Calculated properties

According to r2SCAN meta-GGA, cubic TiN (titanium(III) nitride) in No. 225 (isotropic in-plane tensile strain, (100) orientation, out-of-plane lattice spacing optimized) (remark: not checked against measurements; approximate; only a few wavevectors were tested) has an ideal strength (true stress, limited by phonon instability) of 26.8 GPa and a biaxial ε_eng at instability onset of 5.6 %.

At the r2SCAN meta-GGA level, WSi2 in I4/mmm (C11b structure, in tension along [100], other stresses relaxed) (remark: not checked against measurements; approximate; only a few wavevectors were tested) shows an ideal strength (true stress, limited by phonon instability) of 38.3 GPa and a tensile ε_eng at instability onset of 13.5 %.